First-principles data

When SiH3SiH2 adsorbed on Mo(110) precovered with 10.7 O per nm² (1.12 nm² cell) is calculated with RPBE//rev-vdW-DF2 (remark: the same calculation in rev-vdW-DF2 missed its lab check on clean surfaces; the layer rearranges into a higher form than its reference, and a lower one may exist; an adsorbed state may be short-lived; the layer has a lower arrangement that the search missed), the energy of formation from SiH₄(g) and H₂(g) is -0.34 eV and the shift in adsorption energy vs. the clean surface (positive if weaker) is 1.25 eV.
When interstitial molecular N₂ in amorphous InGaZnO₄ quenched at 270 K/ps (at a site beside a void where it rests at charge 0 as an N2 molecule, with N bonded to no metal, and N bonded to no metal, Fermi level at the conduction band minimum, against N2 gas) is calculated with r²SCAN (remark: a learned potential made the glass; not checked against measurements; without dispersion; one site in one model), the defect formation energy, q = 0 is 0.77 eV.
When CH₂C(O)NC on Ru(101̄5) is calculated with rev-vdW-DF2 (remark: this method missed its lab check), the formation energy relative to CH₄(g), NH₃(g), H₂O(g) and H₂(g) is 2.92 eV.